| compound | symmetry | system | theory | remark | result |
|---|---|---|---|---|---|
| Ga-Zn-O in the amorphous phase (Ga:Zn at. ratio 2:1) | - | O atom (bonded to 2 Ga and 1 Zn at 1.83 to 1.98 Å) (the higher in coupling of 2 such), defect-free, quenched sample 8 | LAK on r2SCAN geometries | such values missed their lab check; a learned potential made the glass | nuclear quadrupole coupling constant C_Q of ¹⁷O 5.13 MHz |
| In-Ga-O in the amorphous phase (In:Ga at. ratio 1:2) | - | Ga atom (bonded to 4 O; 3.37 Å from the defect) at interstitial H (charge -1; as H on metal; nearest metals Ga at 1.5 Å, Ga at 2.8 Å, Ga at 3.0 Å, Ga at 3.3 Å and In at 3.4 Å) | r2SCAN | not checked against measurements; a learned potential made the glass; usually not the lowest form at this charge; without the cell's charged background, about 0.2 eV higher per unit of positive charge; with the core hole its sign may differ | initial-state chemical shift of the Ga 1s binding energy from its mean in the defect-free film 0.31 eV; Ga 1s BE shift (initial state only, same atom, defective minus pristine) 0.01 eV |
| amorphous Ga2O3 | - | O atom (bonded to 3 Ga; 2.95 Å from the defect) at interstitial H (charge -1; as H on metal; nearest metals Ga at 1.6 Å, Ga at 2.0 Å, Ga at 3.1 Å, Ga at 3.6 Å and Ga at 3.6 Å) | LAK on r2SCAN geometries | such values missed their lab check; a learned potential made the glass; usually not the lowest form at this charge | nuclear quadrupole coupling constant C_Q of ¹⁷O 4.71 MHz |
| In-Zn-O in the amorphous phase (In:Zn at. ratio 1:5) | - | O atom (bonded to 1 In and 2 Zn; 3.64 Å from the defect) at interstitial H (charge -1; as a hydroxyl; nearest metals Zn at 2.4 Å, Zn at 2.5 Å, Zn at 2.7 Å, Zn at 2.8 Å and In at 2.8 Å) | r2SCAN | such values missed their lab check; a learned potential made the glass; it may ionize in a larger cell; metals trap two of the electrons, and in HSE06 such forms are almost never as stable as charge +1; includes a lasting rearrangement of the glass; the sign means little, as η is near 1 | nuclear quadrupole coupling constant C_Q of ¹⁷O -3.21 MHz; quadrupolar asymmetry parameter η_Q 0.97 |
| In-Zn-O in the amorphous phase (In:Zn at. ratio 1:1) | - | O atom (neighbours Zn at 1.90 Å (which has 4 O), Zn at 1.98 Å (4 O), Zn at 2.00 Å (4 O), In at 2.13 Å (5 O)), defect-free, quenched sample 7 | LAK ΔSCF on r2SCAN geometries | not checked against measurements; a learned potential made the glass | ΔBE(O 1s) relative to the O mean in the defect-free film 0.04 eV |
| gallium(III) nitride | - | Oᵢ, charge -2, C3v symmetry, local vibrational mode: the 2nd highest of 3 found about its light atoms, in a phonon gap | r2SCAN | its lab check passed, but had no case like this | harmonic vibrational wavenumber 437 1/cm; harmonic vibrational frequency with ¹⁸O substituted for ¹⁶O at the defect O atom 426 1/cm |
| one Rh dopant at a first-layer Pd lattice site of the Pd(111) slab | - | - | rev-vdW-DF2 | this method missed its lab check on pure metals | formation energy of substitutional Rh on the Pd site (referenced to the elemental solids) 0.58 eV; segregation energy relative to the equivalent site 4.5 Å below the surface (negative if this site is favored) 0.32 eV |
| lone Ag atom adsorbed on Al(111) with both in-plane lattice constants expanded by 1.5% | - | - | r2SCAN+rVV10 | - | d_TS(ad–Al), shortest, lowest-barrier hop 2.50 Å; transition-state height above the clean surface's topmost atom, for the lowest-barrier hop 1.86 Å; Bader charge at the saddle point of the lowest-barrier hop -0.88 e; size of the adatom's Hirshfeld spin moment at the activated state of the easiest hop 0.00 Bohr magnetons |
| rutile germanium oxide | P4₂/mnm, no. 136 | Ca_Ge | HSE06 | - | zero-phonon line for electron capture in charge state -1 2.93 eV; reorganization energy for electron capture by the q = -1 defect 1.34 eV; mean phonon energy of the q → q − 1 electron-capture transition with q = -1 61 meV; lower limit on the Huang–Rhys factor for electron capture by a center of charge -1 21.8; classical barrier for electron capture by multiphonon emission at a center of charge -1 0.47 eV; PL band maximum ħω_max for radiative capture of a CBM electron in charge state -1 1.59 eV |
| F-covered AlN(0001), 3 F per 4 top-layer Al | - | etch step *AlF + HF(g) → *AlF-F + H (on 1 N) (HF splitting its H-F bond), at a site with one Al that starts bonded to F at 1.67, N at 1.91, N at 1.93 and N at 1.93 Å, 1.00 nm² cell | r2SCAN+rVV10 | one edge is a state of the slab's back; the polar slab has an unscreened field | pre-reaction highest occupied energy level of the slab with respect to vacuum -8.38 eV; LUMO level of the slab before the etch step (E_vac = 0) -4.91 eV |
| cubic IrAl | Pm-3m, no. 221 | N atoms randomly occupying interstitial sites, 11.8 per 100 lattice sites, begun on the site that a learned potential chose, atoms at rest, averaged over directions | r2SCAN + Kubo-Greenwood on PBEsol geometries | not checked against measurements; spin-orbit coupling, which is left out, would probably raise it; the interstitials may not be on their most stable site; another site could change it twofold or more; many interstitials left their starting site | residual resistivity ρ_0 207 μΩ·cm; residual resistivity per unit defect concentration 18 μΩ cm per % of sites |
| fluorinated anatase TiO₂(001) with 4.7 terminal F/nm², after 2:1 F-for-O substitution at 2.3 O/nm² | - | reaction O(surface) + F2(g) → 2 F(surface) + 1/2 O2(g), 1.28 nm² cell | RPBE//r2SCAN+rVV10 | not checked against measurements; a rebuilt layer, which a real surface needn't reach | average reaction energy from zero to this coverage -3.79 eV |